{"formula": "Hf2Be2Tl", "sg": "Cmmm", "xc": "DFT (r2SCAN)", "states at Fermi level with spin-orbit coupling [per eV per atom]": 0.42}
{"formula": "Ba2AmTiO6", "sg": "#225", "xc": "DFT (r2SCAN)", "electron density of states mass [m_e]": 15, "effective density of conduction states at 300 K [per cm³]": 1.4e+21, "distance to the next conduction band of its spin [eV]": 0.00, "hole mass [m_e]": 3.3, "hole density of states mass [m_e]": 4.4, "effective density of valence states at 300 K [per cm³]": 2.3e+20}
{"formula": "La5In4Sn", "sg": "P4/mmm", "xc": "DFT (r2SCAN)", "states at Fermi level with spin-orbit coupling [per eV per atom]": 0.70}
{"formula": "SrLaON", "sg": "#123", "xc": "hybrid DFT (HSE06)", "calculated least direct gap [eV]": 1.36, "calculated band gap with spin-orbit coupling [eV]": 1.02, "calculated least direct gap with spin-orbit coupling [eV]": 1.20}
{"formula": "Mg2AgAu5", "sg": "#139", "xc": "DFT (r2SCAN)", "reflectance (450 nm) [%]": 61, "reflectance (550 nm) [%]": 63, "reflectance (633 nm) [%]": 76, "reflectance (650 nm) [%]": 79}
{"formula": "Pt8Ga2Sb", "sg": "C2/m", "xc": "DFT (r2SCAN)", "field gradient Vzz (Ga) [×10²¹ V/m²]": 5.45, "field gradient's asymmetry (Ga)": 0.00, "quadrupole coupling size (Ga) [MHz]": 22.6, "highest NQR line (Ga) [MHz]": 11.3, "field gradient Vzz (Sb) [×10²¹ V/m²]": 21.0, "field gradient's asymmetry (Sb)": 0.85}
{"formula": "KNb3O8", "sg": "Cmcm", "xc": "DFT (r2SCAN)", "elastic constant (C11) [GPa]": 222, "elastic constant (C12) [GPa]": 44.3, "elastic constant (C13) [GPa]": 52.1, "elastic constant (C22) [GPa]": 75.1, "elastic constant (C23) [GPa]": 37.4, "elastic constant (C33) [GPa]": 106}
{"formula": "ZrTaSe4", "sg": "#12", "xc": "r2SCAN+rVV10", "unscreened plasma energy of free electrons [eV]": 3.43, "least unscreened plasma energy over polarisations [eV]": 1.14, "lowest plasmon [eV]": 19.85, "sunlight absorbed by an opaque piece [%]": 61, "daylight through a 10 nm film [%]": 49, "width of hyperbolic range [eV]": 0.46}
{"formula": "YCrFeSi2", "sg": "#119", "xc": "DFT (r2SCAN)", "plasma frequency [eV]": 2.57, "rms Fermi velocity [×10⁵ m/s]": 3.25, "resistivity times mean free path [×10⁻¹⁶ Ω m²]": 24.9, "lowest plasma frequency [eV]": 1.88, "highest plasma frequency [eV]": 2.86, "resistivity times mean free path along best axis [×10⁻¹⁶ Ω m²]": 20.2}
{"formula": "FeRhCu", "sg": "#129", "xc": "DFT (r2SCAN)", "reflectance (450 nm) [%]": 59, "reflectance (550 nm) [%]": 62, "reflectance (633 nm) [%]": 67, "reflectance (650 nm) [%]": 67}
{"formula": "K3InSb2", "sg": "#72", "xc": "r2SCAN+rVV10", "quadrupole coupling size (Sb) [MHz]": 333, "highest NQR line (Sb) [MHz]": 99.5}
{"formula": "ZrAu5", "sg": "C2/m", "xc": "DFT (r2SCAN)", "field gradient Vzz (Zr) [×10²¹ V/m²]": 3.90, "field gradient's asymmetry (Zr)": 0.57, "quadrupole coupling size (Zr) [MHz]": 16.6, "highest NQR line (Zr) [MHz]": 4.72}
{"formula": "KLaSiO4", "sg": "#62", "xc": "DFT (r2SCAN)", "energy above hull [meV/atom]": 0.0, "cohesive energy [eV/atom]": 6.17, "density [g/cm³]": 4.61}
{"formula": "CaY2GeC", "sg": "P4/mmm", "xc": "DFT (r2SCAN)", "resistivity times mean free path along worst axis [×10⁻¹⁶ Ω m²]": 120}
{"formula": "C22H27CoO6Ti", "sg": "P1", "xc": "r2SCAN+rVV10", "shear modulus [GPa]": 5.0, "Young's modulus [GPa]": 13.1, "Poisson ratio": 0.31, "density [g/cm³]": 1.53, "hydrostatic bulk modulus [GPa]": 11.2, "universal anisotropy index": 2.2}
{"formula": "Sc2PTe2", "sg": "#166", "xc": "r2SCAN+rVV10", "colour CIELAB (L*)": 60, "colour CIELAB (a*)": 3, "colour CIELAB (b*)": -7, "colour CIELAB (C*)": 8}
{"formula": "Cs2KScBr6", "sg": "#225", "xc": "r2SCAN+rVV10", "electrons per atom (filled shells, Cs 5p)": 6.0, "band centre from the valence band top (filled shells, Cs 5p) [eV]": -6.72, "electrons per atom (filled shells, K 3p)": 6.0, "band centre from the valence band top (filled shells, K 3p) [eV]": -11.66, "electrons per atom (filled shells, Sc 3d)": 1.6, "electrons per atom (filled shells, Br 4p)": 5.6}
{"formula": "C14H8O4", "sg": "#14", "xc": "r2SCAN+rVV10 shifted to the HSE06 gap", "refractive index at long wavelengths": 2.01, "electronic permittivity": 4.02, "refractive index at 589 nm": 2.23, "birefringence at long wavelengths": 0.412, "birefringence at 589 nm": 0.663, "onset of direct absorption at 1 per μm [eV]": 2.50}
{"formula": "Pd12AlSb3", "sg": "P4/mmm", "case": "121Sb Mössbauer spectrum", "xc": "DFT (r2SCAN)", "mean isomer shift against InSb [mm/s]": 0.43}
{"formula": "C14H32N2O8P2", "sg": "#2", "xc": "r2SCAN with spin–orbit coupling", "valence spin splitting [meV]": 0.00, "valence spin splitting coefficient α [eV Å]": 0.00, "conduction spin splitting [meV]": 0.00, "conduction spin splitting coefficient α [eV Å]": 0.00}
{"formula": "La2GeO2S3", "sg": "#62", "xc": "DFT (r2SCAN)", "hole mass (along a) [m_e]": 0.91, "hole mass (along c) [m_e]": 1.2, "hole mass (along b) [m_e]": 1.6}
{"formula": "MnBr4", "sg": "P2/c", "xc": "hybrid DFT (HSE06)", "calculated band gap [eV]": 0.50}
{"formula": "Nb3Ir2Pt", "sg": "#123", "xc": "DFT (r2SCAN)", "mean interband ε2 from 800 to 2500 nm": 25}
{"formula": "BaAl2", "sg": "Imma", "xc": "DFT (r2SCAN)", "elastic constant (C11) [GPa]": 80.6, "elastic constant (C12) [GPa]": 17.9, "elastic constant (C13) [GPa]": 17.2, "elastic constant (C22) [GPa]": 95.0, "elastic constant (C23) [GPa]": 29.1, "elastic constant (C33) [GPa]": 49.6}